DFT results

Task: estimate the PBEsol result for the (0001) hexagonal ScZn$_3$ surface in P6$_3$/mmc, No. 194 (thickness t = 6.5 Å).
Answer: surface energy 1.3 J/m²

Task: estimate the PBE result for the (0001) hexagonal Nb$_3$Te$_4$ surface in P6$_3$/m, No. 176 (thickness t = 3.7 Å).
Answer: work function 4.3 eV